{"formula": "RuO3", "sg": "Cmc21", "xc": "r2SCAN+rVV10", "ρ [g/cm^3]": 5.35, "crystal binding energy relative to isolated atoms [eV/atom]": 4.64}
{"formula": "ordered Sn0.125Ge0.875P2", "sg": "Pm, monoclinic", "xc": "G₀W₀@r2SCAN", "lowest direct r2SCAN+G0W0 bandgap [eV]": 1.95, "difference between the direct and fundamental band gaps (G0W0 from r2SCAN) [eV]": 0.04}
{"formula": "Nb4Cr3Cu3", "sg": "P-3m1, trigonal", "xc": "r2SCAN", "formation enthalpy [eV/atom]": 0.07}
{"formula": "La2Co2S5", "sg": "P2_1/c, monoclinic", "xc": "r2SCAN+rVV10", "ρ [g/cm^3]": 5.06, "energy above the convex hull of competing phases [meV atom⁻¹]": 61, "crystal binding energy relative to isolated atoms [eV/atom]": 5.33, "electronic DOS g(EF) [per eV per atom]": 0.14}
{"formula": "Ti3Rh2", "sg": "I4/mmm", "xc": "r2SCAN", "elastic shear modulus [GPa]": 60, "Young's modulus E [GPa]": 161}
{"formula": "RuIrSe4", "sg": "Pmn2_1, orthorhombic", "xc": "r2SCAN+rVV10", "formation enthalpy [eV/atom]": -0.47}
{"formula": "Be3Te8SeO16F12", "sg": "Pm, monoclinic", "xc": "HSE06+D3", "formation enthalpy [eV/atom]": -1.70}
{"formula": "Mn3RhH", "sg": "P-4m2, tetragonal", "xc": "r2SCAN", "noncollinear stabilization energy relative to the most stable collinear configuration [meV per magnetic atom]": 66.0, "noncollinear stabilization energy with the crystal structure held fixed [meV per magnetic atom]": 78.3, "energy gain of noncoplanar order over the lowest coplanar or collinear state [meV per magnetic atom]": 0.0, "stabilization energy of the most stable spin configuration found, collinear or not, relative to the trial's own configuration [meV per magnetic atom]": 66.0, "angle between moments on the nearest non-collinearly aligned neighbours [°]": 120, "net moment per magnetic atom from an unconstrained noncollinear calculation [μB]": 0.00}
{"formula": "Nb2Mn", "sg": "I4/mmm, tetragonal", "case": "double counting: fixed, bands: pbesol, kelvin: 600", "xc": "PBEsol+DMFT at 600 K with a fixed double counting", "minimum of the magnetic-ion character at the VBM and at the CBM (DMFT, 0 if gapless or if the gap is set by a wide band) [%]": 0.00}
{"formula": "HfNiH3", "sg": "Cmcm, orthorhombic", "xc": "r2SCAN", "H2 release energy [eV per molecule]": 0.52, "mass loss as H2 in the first decomposition step [%]": 0.70}
{"formula": "Ag2CoGe2Te5", "sg": "R-3m, rhombohedral", "xc": "r2SCAN+rVV10", "formation enthalpy [eV/atom]": 0.00}
{"formula": "V9TlSn2", "sg": "P-3c1", "case": "(10-10) surface", "xc": "r2SCAN", "surface energy per unit area [J/m2]": 1.90}
{"formula": "Zn2Ga2O5", "sg": "Imma, orthorhombic", "xc": "r2SCAN", "calculated electronic band gap [eV]": 2.21}
{"formula": "MnNi4Be2Ga", "sg": "P4/mmm, tetragonal", "xc": "r2SCAN", "K0 [GPa]": 176}
{"formula": "(100)-oriented Co3Ni4Pt surface", "sg": "P4/mmm, tetragonal", "xc": "r2SCAN", "workfunction [eV]": 4.76}
{"formula": "Tl2YAuS3", "sg": "C2/c, monoclinic", "xc": "r2SCAN+rVV10", "formation enthalpy [eV/atom]": -1.07}
{"formula": "LaYCo2C2", "sg": "P-4m2, tetragonal", "xc": "r2SCAN", "min. optical phonon freq. (Γ point) [cm-1]": 100, "maximum phonon frequency ω_max at the Gamma point (no NAC) [cm-1]": 769}
{"formula": "Cd2BeTe3", "sg": "P3_1, trigonal", "xc": "r2SCAN+rVV10", "ρ [g/cm^3]": 5.71, "energy above the convex hull of competing phases [meV atom⁻¹]": 24, "crystal binding energy relative to isolated atoms [eV/atom]": 2.82}
{"formula": "Mg3W2H18", "sg": "P-3, trigonal", "xc": "r2SCANh", "net magnetization [μB/atom]": 0.00}
{"formula": "Sr3Co2O5Br2", "sg": "Ccce, orthorhombic", "xc": "r2SCAN+U+rVV10", "K0 [GPa]": 53}
{"formula": "Sc4Mn2CH", "sg": "Fd-3m, cubic", "xc": "r2SCAN", "volume [Å³/atom]": 16.1}
{"formula": "La2GeVN5", "sg": "Ima2, orthorhombic", "xc": "the learned potential PET-OMATPES, at its own relaxed structure and not DFT's", "volume after relaxation with a machine learning potential [Å³/atom]": 13.64, "MLIP formation energy (MLIP-relaxed structures) [eV/atom]": -1.113, "formation energy with respect to competing phases, with relaxations and energies from the same ML interatomic potential [meV atom⁻¹]": 74}
{"formula": "MgSc2S4", "sg": "C2/m", "xc": "PBEsol", "formation enthalpy [eV/atom]": -1.81}
{"formula": "TiWN3", "sg": "R-3, rhombohedral", "case": "spin-restricted", "xc": "r2SCAN", "formation enthalpy [eV/atom]": -0.92}